DFT results

Crystal & Space group & Functional & NaNbO$_3$–LiNbO$_3$ mixing energy (R-3 endmembers as reference) [meV atom⁻¹] \\
\hline
NaLiNb2O6 & R3 & GGA-PBEsol & 9.122 \\